## Ge4RuP4 (No. 1), ε_biax = -3% in the (001) plane
r²SCAN results
remark: without LO-TO splitting
highest phonon wavenumber at q = 0 (without LO–TO splitting): 439 cm⁻¹

## Fe4Al3Si (iron aluminum silicide) (No. 123)
PBEsol results
remark: without LO-TO splitting
highest phonon wavenumber at q = 0 (without LO–TO splitting): 377 cm⁻¹